Calculated properties

PbTiSb2 in R3m, #160, ε = -3.6% along [0001], all other strain components zero
functional: DFT (PBE)
E_strain: 5.561 meV/atom
stress along the uniaxial loading direction (positive for tension): -1.202 GPa

Co2PtSi6 in Immm, on the lattice of Co2NiSi6
functional: PW91
average DOS within approximately ±0.2 eV of the Fermi level: 0.278 states/eV per atom

SrTe2 in I4/mcm, #140
functional: DFT (PBEsol)
ρ: 5.671 g/cm³
average distance from each atom to its closest neighbor: 2.998 Å
a-axis length: 6.923 Å
cell length c: 8.378 Å
average Te-site bond length (first coordination sphere): 2.804 Å

AgAl5Se8 in F-43m, -1.5% biaxial strain in the (001) plane
functional: HSE06@PBE
computed E_gap: 1.4 eV

Hf2Mo3C5 in R-3m, #166, (0001) plane strained biaxially by +3%
functional: PET-MAD-S 1.6 (machine-learned potential)
atomic volume: 11 Å3/atom

In4S3Se3 in R32, -2.4% biaxial strain in the (10-10) plane
functional: r2SCANh
remark: doubtful: the step to a band edge, which was taken from another method's bands, may not hold here
computed direct band gap: 0.596 eV

Nb2Ru3Co3 in P-4m2, #115, -1% uniaxial deformation along [100]
functional: DFT (PBEsol)
cell length c: 7.436 Å
ρ: 10.69 g/cm³
average distance from each atom to its closest neighbor: 2.603 Å
minimum distance from Nb to its nearest neighbors: 2.590 Å
distance from Nb to its farthest first-shell neighbor: 2.678 Å
mean lateral strain ε_lat: 0.391 %

PtNiSi2 in Pmn21, -0.8% biaxial strain in the (100) plane
functional: DFT (PBE)
distance from Ni to its farthest first-shell neighbor: 2.826 Å
(100) out-of-plane strain: 0.895 %

CsCu2Br3 in Cmcm, #63, at the lattice parameters of CsCu2I3
functional: DFT (PBEsol)
average electron effective mass: 0.34 m_e

zinc-blende GaAs
functional: GLLB-SC
computed E_gap: 0.6 eV
observed: band gap = 1.42 eV (300 K)

TaAsCl in R3m, #160, +3.6% shear, axes [1-100] and [0001]
functional: r2SCAN meta-GGA
average DOS within approximately ±0.2 eV of the Fermi level: 0.473 states/eV per atom
Fermi velocity averaged over the Fermi surface: 4.054 10⁵ m/s

MgAl5 in P2/m, #10
functional: LDA (VWN)
remark: doubtful: the k-mesh, or the interpolation on it, may be too coarse
average DOS within approximately ±0.2 eV of the Fermi level: 0.398 states/eV per atom